Simulation summary

Crystal  Symmetry  Case  experiment  Functional  Computed bandgap energy [eV]
orthorhombic VWRhAu  Pmmm  -  -  HSE06  0.00
ScGe2NbO8  I-4  -  -  mBJ  3.79
tetragonal C$_{2}$HgN$_{2}$  I$\bar{4}$2d  at 1 GPa  -  optPBE-vdW  4.70
monoclinic Li$_{2}$AlGaI$_{8}$  C2  +0.75% uniaxial strain along [001]  -  LAK  3.34
triclinic Se$_{4}$I$_{4}$BrCl$_{3}$  P1  -  -  HSE06+D3(BJ)  1.68
hexagonal Hf$_{2}$S  P6$_{3}$/mmc  +2.4% biaxial strain in the (10-10) plane  -  PBEsol  0.00
chalcopyrite ZnSnP$_{2}$  -  +2.4% biaxial strain in the (100) plane  unstrained ZnSnP2 (chalcopyrite, I-42d): band gap 1.45 eV  HSE06  1.37
orthorhombic Ti$_{3}$WPd$_{2}$  Cmmm  at 3 GPa  -  HSE06  0.00